Calculated properties

## Co2 Fe2 Ni1 Pt1 in P4/mmm, tetragonal, (110) face, 8.2 Å film
DFT-PBEsol results
work function φ: 4.8 eV

## HfO2 in P42/nmc, (100) surface, 9.0 Å film
DFT-PBE results
ionization potential (IP): 5.0 eV

## S-phase MgCuAl2, Cd_Mg, 1 in 12
DFT (r2SCAN) results
N(E) within ~0.4 eV of E_F: 0.249 states/eV per atom

## ordered Hf0.5Zr0.25Ti0.25O2 in P1, triclinic
DFT-PBEsol results
average ε_∞: 5.572
isotropically averaged refractive index n(λ → ∞): 2.361

## NaZnAs in P4/nmm, neutral Zn interstitial, 24-atom cell
DFT (r2SCAN) results
largest atomic shift in the host crystal: 0.339 Å

## ordered W0.75Mo0.25STe in P3m1, trigonal, Vac_Te[0] (site 3 of 4), 36-atom cell
rev-vdW-DF2 results
average outward displacement of the defect's nearest neighbors: -0.093 Å
largest atomic shift in the host crystal: 0.106 Å

## TaNb5N6 in P-6m2, Ti substituting for Nb (site 2 of 3), 6.67% Ti
DFT (r2SCAN) results
cell length a: 2.947 Å
cell length c: 17.21 Å
avg. dopant–NN distance (6 neighbors): 2.218 Å
relative change in volume per atom: -0.574 %

## O3 Pd1 Sr2 in Immm, orthorhombic, (001) face, 12.7 Å film
HSE06@PBE results
EA: 2.1 eV

## vacancy-ordered double perovskite Rb2SnCl6, Vac_Rb[0], 36-atom cell
PBE+D3(BJ) results
remark: doubtful
net spin magnetic moment per cell: 0.000 Bohr magnetons
highest spin magnetic moment among all atomic sites: 0.000 Bohr magnetons

## ordered Mg0.25Cd0.25Zn0.5Se0.75S0.25 in Cm, monoclinic
PBE0 results
remark: doubtful: it includes the strain energy of another functional's geometry
ΔH_mix relative to MgCdZn2Se4 (Cm) and MgCdZn2S4 (Cm): -5.255 meV/atom

## diamond-cubic Ge in Fd-3m
WC results
N(E) within ~0.4 eV of E_F: 0.049 states/eV per atom

## Nb1 O8 Ru2 Ti1 in Cmm2, orthorhombic, Vac_Ru[0] (site 2 of 2), 24-atom cell, from the pure elements
PET-OMat-S (machine-learned potential) results
energy of formation: 2.4 eV

## C3 Ta2 V1 in Immm, orthorhombic, (001) face, 9.2 Å film
DFT-PBEsol results
specific surface energy: 3.8 J m⁻²

## Ag1 Br3 Li2 in C2/m, monoclinic, (010) face, 12.0 Å film
PBE+D3 results
theoretical minimum direct band gap: 2.496 eV

## C1 Hf2 N2 Zr1 in I4mm, tetragonal
WC results
N(E) within ~0.4 eV of E_F: 0.249 states/eV per atom

## vacancy-ordered double perovskite Cs2PbCl6, (110) face, 7.7 Å film
HSE06@PBE results
theoretical minimum direct band gap: 2.740 eV